DFT results

crystal, space group, system, functional, remark, result
unsupported (001) nanosheet comprising 6 cationic layers of orthorhombic Pca21-ZrO2, -, "ε_biaxial = +3%, 1 OH⁻(ads) on P+ and 1 H⁺(ads) on P− per cell of area 28 Å², polar axis ∥ [001]", r2SCAN+rVV10, not checked against measurements, mean cation Bader charge in cation layer 1 (counted from the polarization's positive face) 2.64 e; mean cation Bader charge in cation layer 2 (counted from the polarization's positive face) 2.68 e; mean cation Bader charge in cation layer 3 (counted from the polarization's positive face) 2.68 e; mean cation Bader charge in cation layer 4 (counted from the polarization's positive face) 2.68 e; mean cation Bader charge in cation layer 5 (counted from the polarization's positive face) 2.67 e; mean cation Bader charge in cation layer 6 (counted from the polarization's positive face) 2.63 e
layered hexagonal (held flat) AlN with Ca on 8.33% of the cation sites and V on 4.17% of the cation sites, -, "stress-free, one quasi-random Al42Ca4V2N48 cell", DFT-PBEsol, the same calculation in HSE06 missed its lab check, theoretical band gap (counting any defect levels) 0.60 eV
tetragonal polymorph of ZrO2 (P42/nmc) with germanium replacing 6.25% of the host cations, -, "in-plane lattice fixed to the polar phase's (111) plane at +1% biaxial strain, most stable orientation of this phase, one Zr30Ge2O64 special quasirandom structure", r2SCAN+rVV10, -, mean Born effective charge of Ge 3.88 e; mean Born effective charge of Zr 5.40 e; mean Born effective charge of O -2.65 e
5-layer stack of InSe in AbbA BccB CaaC AbbA BccB stacking, -, "atomic planes listed from the bottom, A/B/C for anions and a/b/c for cations", rev-vdW-DF2, not checked against measurements, mean electrostatic potential at layer 2's atoms minus layer 1's (from the bottom) 14.7 mV; mean electrostatic potential at layer 3's atoms minus layer 2's (from the bottom) -2.2 mV; mean electrostatic potential at layer 4's atoms minus layer 3's (from the bottom) -7.3 mV; mean electrostatic potential at layer 5's atoms minus layer 4's (from the bottom) -28.2 mV
"a rearranged form of bare monoclinic HfO2(001), after replacing 2.8 O per nm² by 2 Br each", -, 1.05 nm² cell, rev-vdW-DF2//r2SCAN+rVV10, "a rebuilt layer, which a real surface needn't reach", shift of the vacuum level from the unmodified surface (against the potential deep in the slab) 0.03 eV
amorphous oxide of Ga and Zn in the atomic ratio 2:1, -, "Ga atom (bonded to 4 O at 1.80 to 1.87 Å) (the higher in coupling of 2 such), melt-quench model no. 1, without defects", HSE06 on r2SCAN geometries, such values missed their lab check; a learned potential made the glass, quadrupole coupling C_Q of ⁷¹Ga 16.7 MHz
pair of neutral Li and Zn atoms in vacuum, -, "lowest-lying state found, central collision (b = 0), energy in the centre-of-mass frame", scalar-relativistic PBE0, not checked against measurements, distance of closest approach (at 1000 eV) 0.266 Å; distance of closest approach (at 3000 eV) 0.1576 Å
low-density amorphous structure of InGaZnO4 at 4.75 grams per cubic centimetre, -, "O atom (neighbours Zn at 1.90 Å (which has 4 O), Zn at 1.95 Å (4 O), In at 2.08 Å (5 O), Zn at 2.15 Å (3 O); 3.63 Å from the defect) at an O vacancy holding one H (charge +1; as H on metal; the missing O was bonded to 2 In and 1 Ga; nearest metals Ga at 1.9 Å, In at 2.4 Å, In at 2.9 Å, Zn at 3.3 Å and Zn at 4.0 Å)", r2SCAN ΔSCF, "not checked against measurements; a learned potential made the glass; without the cell's charged background, about 0.2 eV higher per unit of positive charge", core-level O 1s binding-energy shift (relative to its element's mean in the defect-free film) -0.20 eV
Sr3In4Pb, "Cmcm, #63", "r²SCAN geometry, a < b < c setting", LAK, -, ballistic conductance per area (across the (001) plane) 0.0667 ×10¹⁵ S/m²; ballistic conductance per area (across the (100) plane) 0.130 ×10¹⁵ S/m²; ballistic conductance per area (across the (010) plane) 0.0891 ×10¹⁵ S/m²; ballistic conductance per area (across the (110) plane) 0.125 ×10¹⁵ S/m²; ballistic conductance per area (across the (101) plane) 0.126 ×10¹⁵ S/m²; ballistic conductance per area (across the (011) plane) 0.0846 ×10¹⁵ S/m²
phosphorus impurity at the CSL Σ9 (114)[1-10] symmetric tilt boundary in fcc iridium, -, solute concentration at the boundary of 1 atom/1.25 nm², RPBE, only its sign in r2SCAN was checked against measurements; the parted cell's thin grains changed as it relaxed, Rice-Wang change in the work of separation per solute atom (negative if embrittling) (solute left where the cleavage finds it) -0.87 eV
gas-phase reaction e + NHF → NF + H⁺ + 2e, -, -, r2SCAN-D4//ωB97X-D3(BJ), not checked against measurements, thermochemical threshold energy at 0 K 16.67 eV
ScAl7N8, "Cm, #8", "ruthenium interstitial defect (Ru_{i}), atomically ordered alloy", DD-RSH-CAM, a lower state may be missing; less sure for a partly filled d or f shell; a charge may not be stable; the carriers may be the host's own; this method missed its lab check, transition level above valence band (+4/+3) 0.07 eV; transition level below conduction band (+4/+3) 5.94 eV
"loss of one H atom from adsorbed CHOH to the W(110) surface, leaving HCO* and H*", -, -, rev-vdW-DF2, this method missed its lab check, activation barrier from the adsorbed reactant 0.62 eV
amorphous In-Ga-Zn oxide (In:Ga:Zn = 4:2:3), -, "O atom (bonded to 1 In, 1 Ga and 1 Zn; 2.89 Å from the defect) at interstitial H (charge -1; as H on metal; nearest metals In at 1.9 Å, In at 1.9 Å, Zn at 3.5 Å, Zn at 3.5 Å and In at 3.6 Å)", LAK on r2SCAN geometries, such values missed their lab check; a learned potential made the glass; usually not the lowest form at this charge; includes a lasting rearrangement of the glass, quadrupole coupling C_Q of ¹⁷O 3.14 MHz
gas-phase EI fragmentation TaF3Cl2 + e⁻ → [TaF3Cl]⁺ + Cl + 2e⁻, -, -, PBE0-D3(BJ)//ωB97X-D3(BJ), not checked against measurements, thermochemical threshold energy at 0 K 11.62 eV
Y4PdGa12, "Im-3m, #229", r2SCAN-relaxed structure, LAK + Boltzmann transport with a constant mean free path, the same calculation in r2SCAN missed its lab check, ordinary weak-field Hall coefficient at 295 K (negative if electron-like) 5.59 ×10⁻¹⁰ m³/C